Crystal; Case; Theory; Remark; Lowest segregation energy E_seg,min with respect to the most stable solute site in bulk Mo (negative if bound) [eV]
P at the Σ13 (431)[-111] symmetric tilt grain boundary in bcc Mo; 0.99 solute atoms per nm²; PBEsol; the same calculation in r2SCAN missed its lab check; -1.38